Formula; System; Method; Remark; Transition level above valence band of β-Ga2O3 (+2/0) [eV]
oxygen vacancy (V_O) in the vicinity of the β-Ga2O3(-201)/amorphous SiO2 interface; 3.1 Å from interface 2 in a-SiO2, coordinated by 2 Si; HISS; "one site in one model; includes a wider rearrangement of the stack; its rebonding leaves an atom further out short of a bond; not converged with the cell's size; the same calculation in HSE06 missed its lab check"; 3.64